Simulation summary

- Al₂Ga₃N₂P₃ (Cm, #8): TASK calculated band gap 1.0 eV
- Co₂NiPd (P4/nmm, #129): HSE calculated band gap 0.0 eV
- AsS₃Si (C2/m, #12): TASK calculated band gap 2.3 eV
- RaPb2P2 (P-3m1): TM (remark: doubtful: the gap is so narrow that the bands may be crossed or inverted) calculated band gap 0.1 eV
- C₃Si₂ (Imm2, #44): r2SCAN+rVV10 calculated band gap 0.0 eV
- CoPtRhTa (Pmmm, #47): r²SCAN calculated band gap 0.0 eV
- Ba₂F₆Fe (I4/mmm, #139): HSE calculated band gap 3.8 eV
- C₂₈H₁₄O₆ (P2₁/c, #14), pressurized to 4 GPa: r2SCANh calculated band gap 1.0 eV
- O₆Pb₂SnZr (Pmm2, #25), (001) plane strained biaxially by +1%: evGW@r2SCAN (remark: doubtful: the step to a band edge, which was taken from another method's bands, may not hold here) calculated band gap 3.7 eV
- MoWIr6Ge8 (R3), at 16 GPa: HSE calculated band gap 0.0 eV
- Br₂Cl₂In₂Pb (C2/m, #12): HSE calculated band gap 2.3 eV
- HgS₂Zr (R3̄m, #166): M11-L calculated band gap 0.0 eV
- CaGaSSb (R3m, #160): HSE calculated band gap 1.3 eV
- As₃Ga₇NP₃ (R3m, #160), pressurized to 1.5 GPa: HSE calculated band gap 0.0 eV
- Sn₃Y (P4/mmm, #123), same cell size and shape as NpSn₃: GGA-PBEsol calculated band gap 0.0 eV
- B₃InP₄ (Cm, #8): WC calculated band gap 0.0 eV